Calculated properties

1. cubic PuPt3 (#221): r2SCAN meta-GGA magnetic moment per atom 1.09 μB/atom
2. cubic LiCa2ReH6 (#225): r2SCAN meta-GGA magnetic moment per atom 0.00 μB/atom
3. Nd2CoNiGa2 (Pmc21): DFT (PBE) (remark: 4f moments left out) magnetic moment per atom 0.00 μB/atom
4. LaEuO2Se (Cmcm): DFT (PBE) magnetic moment per atom 1.20 μB/atom
5. tetragonal MgF2 (magnesium fluoride) (#141): r2SCAN+D3 magnetic moment per atom 0.00 μB/atom
6. orthorhombic ZrNb2Si6 (#21): DFT (PBE) magnetic moment per atom 0.00 μB/atom
7. monoclinic SrSe11O23 (#6): r2SCAN+rVV10 magnetic moment per atom 0.00 μB/atom
8. cubic CsAg (#215): DFT (PBE) magnetic moment per atom 0.00 μB/atom
9. orthorhombic Ra3SnO4(O2) (#47): HSE06 hybrid DFT magnetic moment per atom 0.00 μB/atom
10. orthorhombic RbTaTe3 (#20): r2SCAN meta-GGA magnetic moment per atom 0.00 μB/atom
11. CaCrF5 (C2/c): r2SCAN meta-GGA magnetic moment per atom 0.00 μB/atom
12. hexagonal KPtSb (#194): r2SCAN+rVV10 magnetic moment per atom 0.00 μB/atom
13. rhombohedral Lu6CoI12 (#148): r2SCAN+U+rVV10 magnetic moment per atom 0.00 μB/atom
14. rhombohedral K2SiH7 (#166): DFT (PBE) magnetic moment per atom 0.00 μB/atom
15. monoclinic Rb2ThO3 (#12): DFT (PBE) magnetic moment per atom 0.00 μB/atom
16. cubic Fe2Zn (#227): r2SCAN meta-GGA magnetic moment per atom 1.70 μB/atom